single Pb atom on free-standing monolayer 1H-WSe2 with a single W vacancy, where it lands from below
functional: r2SCAN+rVV10
remark: this method missed its lab check
z − z_mid, with z_mid the mid-plane of the sheet: -3.11 Å

amorphous InZnO_x (In/Zn = 5/1), O atom (bonded to 4 In; 2.89 Å from the defect) at interstitial H (charge +1; as a hydroxyl; nearest metals In at 2.4 Å, In at 2.5 Å, In at 2.6 Å, In at 2.8 Å and In at 3.3 Å)
functional: r2SCAN
remark: such values missed their lab check; a learned potential made the glass
¹⁷O quadrupolar coupling constant C_Q: -1.39 MHz
electric-field-gradient (EFG) asymmetry η: 0.24

La substituting for Hf at the 180° domain wall on (100) in ferroelectric orthorhombic (Pca2_1) Hf0.5Zr0.5O2, with the tetragonal pattern reversed and the polar layers in register, cations ordered in planes that alternate along c, charge -1, defect at (0, 0, 0) of the non-polar parent's cell, one defect per 51 Å² of wall
functional: LDA on r2SCAN+rVV10 geometries
remark: not checked against measurements; the wall slides freely from some places; uncorrected for its images' field, which can attract the wall
E_bind (defect–wall, positive when attractive): 0.365 eV

perovskite SrTiO3:Sn (5 Sn_Ti per 8 f.u.), one quasi-random cell, stress-free, space group P1, pseudocubic axes a ≤ b ≤ c
functional: LDA
remark: the same calculation in PBEsol on the r2SCAN+rVV10 structure missed its lab check
high-frequency dielectric constant along a: 4.81
clamped-ion permittivity along the b axis: 4.82
ε_∞ along c: 4.83

aluminum–ligand bond scission Al(N(CH3)2)(CH3)* → Al(CH3)* + N(CH3)2* on Al/Sc-terminated Al3Sc(111)
functional: r2SCAN+rVV10//rev-vdW-DF2
remark: this method puts whole depositions too far uphill
ΔE_rxn (species adsorbed separately): 0.32 eV

zinc-blende ZnSe in F-43m, interstitial As
functional: G₀W₀@r2SCAN + r2SCAN relaxation energies
remark: a lower state may be missing; a charge may not be stable; the host's gap may be too narrow; not converged with the cell's size; not checked against measurements
trap level E_t − E_v (2+/+): 0.53 eV
trap level E_t − E_v (+/0): 1.74 eV
trap level E_t − E_v (0/-): 1.88 eV

a-SiO2 (4.1 OH/nm²), reaction O-[C3H9Si]* + HfCp2Cl2 → O-Hf(C5H5)2Cl* + [C3H9Si]Cl (HfCp2Cl2 = dichlorobis(cyclopentadienyl)hafnium) at a full inhibitor layer of (dimethylamino)trimethylsilane (bound by SiMe3(NMe2) + H* → SiC3H9* + C2H7N; 2.8 per nm²), 1.45 nm² cell
functional: rev-vdW-DF2//r2SCAN+rVV10
remark: not checked against measurements; a higher saddle may lie on the way; one patch of a glass that a learned potential made; the slab has a lower form
apparent barrier (transition state vs. separated reactants): 2.29 eV
transition-state energy relative to the adsorbed state: 2.85 eV

extra O atom at an interstitial site near the amorphous HfO2/amorphous In3GaZn2O8 interface, 5.8 Å into the amorphous In3GaZn2O8 from interface 2, bonded to 1 O at charge +2, bonded to 1 Ga + 2 In + 1 Zn at charge -2
functional: HSE06
remark: one site in one model; includes a wider rearrangement of the stack; the defect moves or rebonds away from this site; not converged with the cell's size; this method missed its lab check
thermodynamic transition level ε(+2/0) relative to the valence band maximum of amorphous In3GaZn2O8: 1.12 eV
trap level (+2/0) below E_C of a-In3GaZn2O8: 1.14 eV
thermodynamic transition level ε(+2/0) relative to the valence band maximum of amorphous HfO2: 1.32 eV
trap level (+2/0) below E_C of a-HfO2: 4.24 eV

SiH2I2(ads) on NiSi(111) with Ni/Si termination
functional: rev-vdW-DF2
remark: this method missed its lab check on binding energies; some starts fell apart, so it may be short-lived
free energy of adsorption with harmonic vibrational contributions at 200 °C and 10 Pa: 0.60 eV
free energy of adsorption with harmonic vibrational contributions at 300 °C and 10 Pa: 0.86 eV
free energy of adsorption with harmonic vibrational contributions at 400 °C and 10 Pa: 1.11 eV

conversion of surface-bound cyclo[C(CH2)CCHCHCH] to cyclo[C(CH)CCHCHCH] by O adatoms, with OH* as co-product, on Pt(111)
functional: harmonic transition-state theory on RPBE//rev-vdW-DF2
log10(k_f/s⁻¹) at 200 °C, per site at unit coverages: -1.1
log10(k_f/s⁻¹) at 300 °C, per site at unit coverages: 1.5
log10(k_f/s⁻¹) at 400 °C, per site at unit coverages: 3.4
log10(k_rev/s⁻¹) at 300 °C, per site at unit coverages: 1.4

clean (100)-oriented TiN surface, reaction MoCp2H2 → C10H11Mo* + H* (by C-H scission, with the H going to the surface's N; MoCp2H2 = bis(cyclopentadienyl)dihydridomolybdenum), 1.16 nm² cell
functional: r2SCAN+rVV10
remark: this method missed its lab check on barriers; a higher saddle may lie on the way; crowded by its periodic images; the adsorbed molecule has a nearly broken bond
transition-state energy relative to the adsorbed state: 1.27 eV

extra O atom at an interstitial site near the amorphous HfO2/amorphous InGaZn4O7 interface, 1.2 Å into the amorphous HfO2 from interface 1, bonded to 2 O at charge +2, bonded to 2 Hf + 1 Zn at charge -2
functional: HSE06
remark: one site in one model; the defect moves or rebonds away from this site; its depth differs with its charge; this method missed its lab check
effective correlation energy U (negative for negative-U behavior), charge state +1: -1.23 eV